Calculated properties

| formula | space group | system | theory | remark | result |
|---|---|---|---|---|---|
| ZrSi2 | #63 | 0.2 atomic percent excess zirconium | PBEsol + dilute-defect thermodynamics | the same calculation in r2SCAN missed its lab check on diffusion in compounds; a lower path may exist | Q_eff (Zr vacancy, ∥ c, 300 °C), formation plus migration 8.70 eV; effective diffusion activation energy parallel to c at 300 °C, divacancy mechanism, including formation and migration terms 5.98 eV; apparent activation energy for diffusion parallel to c by the Zr interstitial mechanism at 300 °C, formation and migration energies combined 4.63 eV |
| ZrSi | #63 | 0.2 atomic percent excess silicon | RPBE + dilute-defect thermodynamics | the same calculation in r2SCAN missed its lab check on diffusion in compounds; a lower path may exist | Q_eff (E_f + Em) for diffusion via Zr vacancies, ∥ a, 300 °C 3.83 eV; Arrhenius activation energy of Da for the Si antisite-vacancy pair at 300 °C, including defect formation and migration 3.06 eV; apparent activation energy of a-axis diffusion by the Zr interstitial mechanism at 300 °C, including defect formation and migration 10.58 eV |